Computed values

The reaction [C6H5N]H* + Y(MeCp)3 → [C6H5N]Y(MeCp)2* + MeCpH (Y(MeCp)3 = tris(methylcyclopentadienyl)yttrium) at a full inhibitor layer of aniline (bound by aniline + OH* → C6H6N* + H2O; 4.2 per nm²) on amorphous HfO2 with 6.7 OH per nm² (1.19 nm² cell, gas at 10 Pa) was studied in transition-state theory on ωB97M-V//r2SCAN+rVV10 (remark: not checked against measurements; from a constrained structure, not a true saddle; one patch of a glass that a learned potential made; with estimated vibrations), where its log10 of the rate constant from the adsorbed state in s⁻¹ at 250 °C equals -23.8.
Within transition-state theory on optB88-vdW//r2SCAN+rVV10, the reaction O-H* + AlH3(NMe3) → O-AlH2(NMe3)* + H2 (AlH3(NMe3) = trihydrido(trimethylamine)aluminium) at a full inhibitor layer of (dimethylamino)trimethylsilane (bound by SiMe3(NMe2) + H* → SiC3H9* + C2H7N; 2.8 per nm²), less one molecule per cell, on amorphous SiO₂ film surface with an areal OH density of 4.1/nm² (1.45 nm² surface unit cell, gas-phase pressure of 10 Pa) (remark: not checked against measurements; one patch of a glass that a learned potential made; the slab has a lower form; with estimated vibrations) is found to have a log10 of the rate constant from the adsorbed state in s⁻¹ at 250 °C of 3.2.